Simulation summary

1. low-density a-InGaZnO₄ model with ρ = 5.24 g·cm⁻³, O atom (of a hydroxyl; neighbours Ga at 1.88 Å (which has 4 O), In at 2.15 Å (5 O); H at 0.993 Å; 0.99 Å from the defect) at an O vacancy holding two H (charge +2; as one H on metal and a hydroxyl; the missing O was bonded to 2 In and 2 Zn; nearest metals Zn at 1.9 Å, Zn at 2.0 Å, In at 2.3 Å, In at 2.7 Å and Ga at 3.5 Å): HSE06 ΔSCF on r2SCAN geometries (remark: a learned potential made the glass; without the cell's charged background, about 0.2 eV higher per unit of positive charge) core-level O 1s binding-energy shift (relative to its element's mean in the defect-free film) 1.12 eV